Computed values

Q: What does r2SCAN+D3(BJ) give for NbS<sub>2</sub> (niobium(IV) sulfide) (Pa-3)?
A: The bulk modulus is 130 GPa.
As measured, NbS2 (phase not stated) has a bulk modulus of 57 GPa.